N8 Si3 Zr3 [R3̄m, rhombohedral] by PBEsol → harmonic average of the effective mass of holes over crystal directions 0.631 m_0
ordered Sn₀.₆₂₅Ge₀.₃₇₅O [Cm, monoclinic], under 1 GPa pressure by rev-vdW-DF2 → harmonic average of the effective mass of holes over crystal directions 1.789 m_0
ordered MoS₀.₅SeTe₀.₅ [P2₁/m, monoclinic], biaxially strained by -1.2% in the (001) plane by LAK → harmonic average of the effective mass of holes over crystal directions 1.236 m_0
MgCdZn2S4 [Cm] by PBEsol → harmonic average of the effective mass of holes over crystal directions 0.524 m_0
sarcopside-type Ni₃P₂O₈, under 9 GPa pressure by r2SCAN (remark: doubtful) → harmonic average of the effective mass of holes over crystal directions 1.851 m_0
Sb2 Se2 Te1, 2D slab, strained +1.5% along both in-plane axes by r2SCAN → harmonic average of the effective mass of holes over crystal directions 0.501 m_0
ordered Cd₀.₇₅Zn₀.₂₅S [Cm, monoclinic], uniaxially strained by -2.4% along [100] by PBEsol → harmonic average of the effective mass of holes over crystal directions 0.370 m_0, E_strain 2.563 meV/atom, axial stress under uniaxial loading (tensile positive) -1.387 GPa
ordered Na₀.₅Li₀.₅NbO₃ [R3, rhombohedral] by PBEsol → harmonic average of the effective mass of holes over crystal directions 2.815 m_0
Al5 As5 In1 P1 [Cm, monoclinic] by r2SCAN+D4 (remark: doubtful) → harmonic average of the effective mass of holes over crystal directions 0.290 m_0
La1 Na1 Se8 W2 [I4̄, tetragonal] by PBEsol → harmonic average of the effective mass of holes over crystal directions 0.940 m_0
BaAl2ZrO6 [R32] by vdW-DF-C09 → harmonic average of the effective mass of holes over crystal directions 1.015 m_0
ordered SnS₀.₂Se₀.₂Te₀.₆ [I4mm, tetragonal], lattice parameters set to Pb₅SSeTe₃ values by PBE (remark: doubtful: the gap is so narrow that the bands may be inverted) → harmonic average of the effective mass of holes over crystal directions 0.116 m_0
ordered Ga₀.₅Al₀.₅Sb [P3m1, trigonal] by r2SCAN → harmonic average of the effective mass of holes over crystal directions 0.125 m_0
Cs2 S4 Si1 [C2/m, monoclinic] by PBE → harmonic average of the effective mass of holes over crystal directions 1.967 m_0
Ag1 Cl6 Rb2 Y1 [Fm3̄m, cubic], lattice parameters set to Rb₂AgSbCl₆ values by r2SCAN → harmonic average of the effective mass of holes over crystal directions 0.945 m_0
Ge2 Sb1 Sc1 Te5 [P3m1, trigonal] by vdW-DF-C09 → harmonic average of the effective mass of holes over crystal directions 0.086 m_0